{"formula": "PdAu2Zn", "sg": "No. 119", "xc": "MACE-MPA-0 (machine-learned potential)", "formation enthalpy [eV per atom]": -0.26}
{"formula": "ZrTaSi", "sg": "Imma", "xc": "HSE06", "formation enthalpy [eV per atom]": -0.52}
{"formula": "Ca6Al2C", "sg": "C2/m", "xc": "PBEsol", "formation enthalpy [eV per atom]": -0.01}
{"formula": "Si3Ge2Sn", "sg": "No. 119", "xc": "WC", "remark": "doubtful: it includes the strain energy of another functional's geometry", "formation enthalpy [eV per atom]": 0.07}
{"formula": "In2AlAs2N", "sg": "Imm2", "xc": "r2SCAN", "formation enthalpy [eV per atom]": -0.29}
{"formula": "MgGaInSe2Te2", "sg": "No. 5", "xc": "PBEsol", "formation enthalpy [eV per atom]": -0.57}
{"formula": "SrLi4P2", "sg": "No. 166", "xc": "PET-MAD-S 1.6 (machine-learned potential)", "formation enthalpy [eV per atom]": -0.97}
{"formula": "Lu3NbO7", "sg": "Cmcm", "xc": "optB86b-vdW", "remark": "doubtful: it includes the strain energy of another functional's geometry", "formation enthalpy [eV per atom]": -3.51}
{"formula": "WMoPt2", "sg": "No. 65", "xc": "r2SCAN", "formation enthalpy [eV per atom]": -0.23}
{"formula": "Sr3PCl3", "sg": "No. 221", "xc": "BEEF-vdW", "formation enthalpy [eV per atom]": -2.19}
{"formula": "Cu2GaAlS4", "sg": "No. 82", "xc": "LDA", "formation enthalpy [eV per atom]": -0.82}
{"formula": "CaSiP2O8", "sg": "No. 12", "xc": "RPA@r2SCAN", "formation enthalpy [eV per atom]": -2.79}
{"formula": "Cu2NiPt", "sg": "No. 123", "xc": "r2SCAN-L", "formation enthalpy [eV per atom]": -0.07}
{"formula": "Pb3ZnTe4", "sg": "No. 12", "xc": "optB86b-vdW", "remark": "doubtful: it includes the strain energy of another functional's geometry", "formation enthalpy [eV per atom]": -0.31}
{"formula": "Sn2Hg2STe2Se", "sg": "No. 6", "xc": "PET-MAD-S 1.6 (machine-learned potential)", "remark": "doubtful: it includes the strain energy of another functional's geometry", "formation enthalpy [eV per atom]": -0.20}
{"formula": "Cd2Zn4S3Se3", "sg": "No. 156", "xc": "r2SCAN+SOC", "formation enthalpy [eV per atom]": -0.83}
{"formula": "Cd2PbSTe2", "sg": "No. 156", "xc": "PET-OMat-S (machine-learned potential)", "formation enthalpy [eV per atom]": -0.39}
{"formula": "CuHf2Sb3", "sg": "No. 115", "xc": "r2SCAN", "formation enthalpy [eV per atom]": -0.40}
{"formula": "In3TiAl2Sb6", "sg": "No. 25", "xc": "N12", "formation enthalpy [eV per atom]": 0.06}
{"formula": "PdAuZn", "sg": "No. 107", "xc": "HSE06", "formation enthalpy [eV per atom]": -0.44}
{"formula": "TiRhAg2Al8", "sg": "No. 89", "xc": "HSE06", "remark": "doubtful: it includes the strain energy of another functional's geometry", "formation enthalpy [eV per atom]": -0.18}
{"formula": "BaLu2ZnSe5", "sg": "I4/mcm", "xc": "PET-MAD-S 1.6 (machine-learned potential)", "formation enthalpy [eV per atom]": -1.80}
{"formula": "TaNb2Mo3", "sg": "No. 65", "xc": "HSE06", "formation enthalpy [eV per atom]": -0.16}
{"formula": "Mg4CuSi", "sg": "No. 97", "xc": "LDA", "formation enthalpy [eV per atom]": -0.10}
{"formula": "Y3Rh2In", "sg": "No. 123", "xc": "r2SCAN", "formation enthalpy [eV per atom]": -0.81}
{"formula": "HfAs2", "sg": "No. 129", "xc": "LDA", "remark": "doubtful: it includes the strain energy of another functional's geometry", "formation enthalpy [eV per atom]": -0.80}
{"formula": "In3Ga2AlP2As4", "sg": "No. 1", "xc": "SCAN+rVV10", "formation enthalpy [eV per atom]": -0.36}
{"formula": "WRu2Ga", "sg": "Fm-3m", "xc": "LDA", "formation enthalpy [eV per atom]": -0.11}
{"formula": "GaAl2As3", "sg": "No. 71", "xc": "HSE06", "formation enthalpy [eV per atom]": -0.19}
{"formula": "NbW4VC6", "sg": "No. 187", "xc": "AM05", "formation enthalpy [eV per atom]": -0.20}
{"formula": "NbAgCu4", "sg": "No. 216", "xc": "HSE06", "formation enthalpy [eV per atom]": 0.17}
{"formula": "LaHgSbO", "sg": "No. 129", "xc": "r2SCAN+rVV10", "remark": "doubtful: it includes the strain energy of another functional's geometry", "formation enthalpy [eV per atom]": -1.82}